Within r2SCAN meta-GGA, Sc2Ru3Ir in R-3m, #166 is found to have a D(E) averaged from about 0.4 eV below to about 0.4 eV above EF of 0.910 states/eV per atom.
Y3Zr3Sb2As4 in P-1, #2 was studied in HSE06 hybrid DFT, where its D(E) averaged from about 0.4 eV below to about 0.4 eV above EF equals 0.369 states/eV per atom and its enthalpy of mixing ΔH_mix from the R-3m end members YZrSb2 and YZrAs2 equals 24.61 meV atom⁻¹.
Mg3Y6Al2In in Immm, #71 was studied in HSEsol, where its D(E) averaged from about 0.4 eV below to about 0.4 eV above EF equals 0.456 states/eV per atom and its enthalpy of mixing ΔH_mix from the Fm-3m end members MgY2Al and MgY2In equals -2.025 meV atom⁻¹.
Ta2Re2S7Se in P3m1 was studied in r2SCAN-L, where its D(E) averaged from about 0.4 eV below to about 0.4 eV above EF equals 0.618 states/eV per atom, its spin polarisation in the vicinity of the Fermi level equals 15.93 % and its largest local spin magnetic moment μ_spin equals 0.688 μB.
Within HSE06 hybrid DFT, W4GeSi7 in Pmm2 is found to have a D(E) averaged from about 0.4 eV below to about 0.4 eV above EF of 0.072 states/eV per atom.
Within DFT-LDA, Mg5TiAl2 in C222, #21 is found to have a D(E) averaged from about 0.4 eV below to about 0.4 eV above EF of 0.711 states/eV per atom and a largest local spin magnetic moment μ_spin of 0.000 μB.
MoSSe in Pnma, #62 (on the lattice of ZrSSe) was studied in r2SCAN meta-GGA, where its D(E) averaged from about 0.4 eV below to about 0.4 eV above EF equals 0.844 states/eV per atom.
Cu2SnSeTe2 in Cmc2_1, #36 (on the lattice of Cu2GeSeTe2) was studied in BEEF-vdW, where its D(E) averaged from about 0.4 eV below to about 0.4 eV above EF equals 0.242 states/eV per atom.